Simulation summary

When AuBr (P42/ncm) (-2% uniaxial strain along [100]) is calculated with HSE06@PBE, the calculated band gap E<sub>g</sub> is 2.4 eV.